First-principles data

NH2/NH-terminated β-Si3N4(0001) with 6.0 NH2 nm⁻² and 6.0 NH nm⁻², C atom (in a molecule with no bond to the surface; bonded to N and 3 C) of intact adsorbed Ta(NtBu)(NEt2)3, coverage 0.67 per nm²; r²SCAN+rVV10; interatomic distance between bonded C and N atoms: 1.44 Å; minimum bond distance r_min(C–C): 1.53 Å; max. C-C bond distance: 1.54 Å; height along the surface normal, measured from the adsorbate-free slab's topmost heavy atom: 3.7 Å
distorted cubic TaN(100) without adsorbates, C atom (bonded to N and 3 C; one of 2 alike) of intact adsorbed SiH2(NHtBu)2, coverage 0.65 per nm²; r²SCAN+rVV10 (remark: the thin slab distorts; the surface is metastable, as it has a lower form); interatomic distance between bonded C and N atoms: 1.51 Å; minimum bond distance r_min(C–C): 1.52 Å; max. C-C bond distance: 1.53 Å; height along the surface normal, measured from the adsorbate-free slab's topmost heavy atom: 2.9 Å